DFT results

A neutral Be atom on Ga's site in GaN (0001) growth surface, 2×2, with N adatoms and H surface coverage (periodic surface cell, 1.05 nm²) was studied in r2SCAN+rVV10 (remark: this method missed its lab check; may include the trapping of the dopant's carrier; the polar slab has an unscreened field), where its segregation energy from the fifth atomic layer to the top atomic layer (a covered site) (negative if favourable) equals -0.06 eV.
Within rev-vdW-DF2, the reaction Ti(CH3C(CH2)CH3)CpCl2* → TiCpCl2* + CH3C(CH2)CH3* on Al-terminated Al3Ti(110) (remark: this method puts whole depositions too far uphill) is found to have a ΔEr (each adsorbed species calculated separately) of -0.90 eV.
Within HSE06 ΔSCF on r2SCAN geometries, an O atom (neighbours Zn at 1.95 Å (which has 4 O), Zn at 1.95 Å (4 O), Zn at 2.02 Å (4 O), Zn at 2.04 Å (4 O); 3.45 Å from the defect) at an O vacancy (charge 0; the missing O was bonded to 1 In, 1 Ga and 1 Zn; nearest metals Zn at 1.4 Å, Ga at 1.7 Å, In at 1.9 Å, Zn at 2.8 Å and Zn at 3.4 Å) in underdense amorphous InGaZnO4 of density 5.53 g/cm³ (remark: not checked against measurements; a learned potential made the glass) is found to have a ΔBE(O 1s) relative to the O mean in the defect-free film of -0.01 eV.
O_i in β-Ga2O3 (space group C2/m) (charge -1, spin 1/2, about Ci symmetry, nucleus: Ga with 4 O at 1.81 to 1.86 Å, 6.06 Å from the atom with the most spin, mean of 2 alike) was studied in DD-PBE0 on HSE06 geometries (remark: this charge is never the stable one), where its ⁶⁹Ga quadrupole coupling constant equals 16.6 MHz and its atomic spin population (Voronoi partitioning) equals 0.001 electrons.
Zr(NMe2)4 adsorbed on bare Ge(100), with buckled dimers (p(2×2)) (intact molecule, surface coverage 0.78 nm^-2) was studied in r2SCAN+rVV10 (remark: this method missed its lab check), where its adsorption energy, negative when adsorption is favourable equals -3.09 eV.
Within r2SCAN+rVV10, a free-standing (010) slab of monoclinic (P21/c) Hf0.5Zr0.5O2 with 12 cation layers (alternating Hf and Zr planes, bare surfaces) (remark: not checked against measurements) is found to have a ⟨dM–O⟩ for μ_2-O at the higher-E_vac surface of 1.98 Å, a Bader charge averaged over O atoms bound to 2 cations on the face of higher vacuum level of -1.24 e, a ⟨dM–O⟩ for μ_4-O at the higher-E_vac surface of 2.23 Å and a Bader charge averaged over O atoms bound to 4 cations on the face of higher vacuum level of -1.37 e.
Within r2SCAN+rVV10, an inhibitor layer of aniline (bound by aniline → C6H6N* + H*) on clean NiSi(010) facet (space group No. 62 in the Pnma setting, shortest lattice vector b) (simulation cell cross-section 1.13 nm²) (remark: this method missed its lab check on layers' densities and losses; the slab has a lower form) is found to have a θ_sat, until sites run out or further molecules gain over 1.0 eV less than the first of 2.7 molecules per nm².
Within ωB97M-V without VV10//ωB97X-D3(BJ), gaseous GaH(OtBu) (name: (tert-butoxo)hydridogallium) (remark: not checked against measurements) is found to have a mean static electronic polarisability of 13.5 Å³.
A neutral P atom on Si's site in hydrogen-terminated 4H-SiC(0001) surface (periodic surface cell, 0.98 nm²) was studied in r2SCAN+rVV10, where its average length of the bonds to the host lattice formed by phosphorus in the topmost atomic plane equals 1.80 Å, its average P–host bond length for P in the third atomic layer equals 1.81 Å, its mean length of the P atom's bonds to the host (in the fifth atomic layer) equals 1.82 Å and its mean length of the P atom's bonds to the host (in the top atomic layer, without that site's H) equals 1.89 Å.
SiH2Cl2(ad) → SiHCl2(ad) + H(ad) on Co/Si-terminated CoSi(100) precovered with 20.5 × 10¹⁴ Co atoms/cm² (cell cross-section 1.17 nm^2) was studied in optB88-vdW//rev-vdW-DF2 (remark: the same calculation in rev-vdW-DF2 missed its lab check on clean surfaces' barriers; an adsorbed state may be short-lived; the saddle is mainly another motion than the bond's breaking; further bonds break past the saddle), where its reverse barrier referenced to the products adsorbed separately equals 2.02 eV.
Within LAK on r2SCAN geometries, an O atom (bonded to 4 Zn; 3.26 Å from the defect) at an O vacancy (charge +2; the missing O was bonded to 1 Ga and 3 Zn; nearest metals Zn at 2.3 Å, Zn at 2.4 Å, Ga at 2.7 Å, Zn at 2.7 Å and Zn at 3.2 Å) in amorphous Ga-Zn oxide (Ga:Zn = 1:5) (remark: such values missed their lab check; a learned potential made the glass) is found to have a ¹⁷O quadrupolar coupling constant C_Q of -1.67 MHz.
Within ωB97M-V//ωB97X-D3(BJ), the gas-phase dissociation SnH2(OMe)2⁺ → SnH2(OMe) + OCH3⁺ (rearranged) (remark: not checked against measurements) is found to have a reaction energy for dissociation at 0 K of 1.34 eV.
The reaction [C6H6N]* + HfCp(NMe2)3 → NMe2* + [C6H6N]Hf(C5H5)(NMe2)2 (HfCp(NMe2)3 = (cyclopentadienyl)tris(dimethylamido)hafnium) at a full inhibitor layer of aniline (bound by aniline + OH* → C6H6N* + H2O; 4.2 per nm²) on a-HfO2 with a surface OH coverage of 6.7 per nm² (in-plane cell area 1.19 nm², pressure of the gas 10 Pa) was studied in transition-state theory on ωB97M-V//r2SCAN+rVV10 (remark: not checked against measurements; from a constrained structure, not a true saddle; one patch of a glass that a learned potential made; with estimated vibrations), where its log10 of the rate constant from the adsorbed state in s⁻¹ at 250 °C equals -25.2.
Within transition-state theory on optB88-vdW//r2SCAN+rVV10, the reaction N-H* + Ru(EtCp)2 → N-Ru(EtCp)* + EtCpH (Ru(EtCp)2 = bis(ethylcyclopentadienyl)ruthenium) at a full inhibitor layer of HCOOH (bound by HCOOH + NH2* → CHO2* + NH3; 4.3 per nm²), less one molecule per cell, on a-Si3N4 surface bearing 4.3 NH2 groups and 4.3 NH groups per nm² (in-plane cell area 1.16 nm², pressure of the gas 10 Pa) (remark: not checked against measurements; its edge-sharing tetrahedra may be unusually reactive; one patch of a glass that a learned potential made; the separated products may be too high; the slab has a lower form; with estimated vibrations) is found to have an activation energy from the local Arrhenius slope for gaseous product desorption at 250 °C of 1.36 eV and a common logarithm of k_des in s⁻¹ for the volatile product at 250 °C of 5.3.
Within rev-vdW-DF2 on r2SCAN+rVV10 geometries, one Cs atom on free-standing pristine monolayer 1T-HfSe2 (remark: the same calculation in r2SCAN+rVV10 missed its lab check; may not be converged) is found to have an energy at the top of the pass-through barrier, relative to the atom far from the sheet of 4.28 eV.
In the lab, LiZn (Fd-3m) shows a = 6.221 Å (NaTl type (B32)). Within DFT (r2SCAN), NaTl-type LiZn (space group Fd-3m) is found to have a cell length a of 6.0971 Å.